According to r2SCAN with independent particles and HSE06's gap, at long wavelengths, Ti$_2$Ga$_5$NaO$_{12}$ (Pbam, No. 55) has an IPA birefringence Δn(0) in the static limit of 0.082 and a long-wavelength refractive index (IPA) of 1.95.
According to r2SCAN, InPd$_4$Tb$_3$ (Im-3m, No. 229) (remark: 4f levels left out) has a theoretical energy gap of 0.00 eV.
According to r2SCAN, AcOF (R-3m, No. 166) has a highest Γ-point phonon frequency without LO–TO splitting of 430 cm⁻¹, a dominant Raman peak position (120–400 cm⁻¹ window) of 357 cm⁻¹, a dS/dΩ of the strongest Raman line within 120–400 cm⁻¹ of 97.4 10⁻⁹ per cm and steradian, a total Raman dS/dΩ (non-LO modes, 120–400 cm⁻¹) of 169.2 10⁻⁹ per cm and steradian and an area of the dominant Raman band in the 120–400 cm⁻¹ window normalised to the whole-spectrum area of 49 %.
At the r2SCAN level, PbOHBr (P6$_3$mc, No. 186) shows a magnetic moment of 0.00 μ_B/atom.
According to r2SCAN, PdHfSb (Pnma, No. 62) has a spectral width of the hyperbolic region of 0.00 eV, a chroma of 2, a lightness L* of 74, an a* value of 1, a b* component in CIE L*a*b* color space of 2 and a lowest principal plasma energy of 2.10 eV.
At the r2SCAN with independent particles and vdW-DF-cx's gap, at long wavelengths level, HgBaTeSe (Cmc2$_1$, No. 36) shows an IPA birefringence Δn(0) in the static limit of 0.297 and a long-wavelength refractive index (IPA) of 3.15.
At the r2SCAN level, Ga$_3$Ni$_2$Li (P-3m1, No. 164) shows a ρ$_{calc}$ of 7.54 g cm⁻³, a signed distance to the hull of all other phases (positive above) of 44 meV/atom, a cohesive energy (E$_{coh}$) of 3.60 eV/atom and an electronic density of states at the Fermi level N(E$_F$) of 0.29 per eV per atom.
According to r2SCAN, SnLiRbO$_2$ (C2/m, No. 12) has a static k value of 8.9.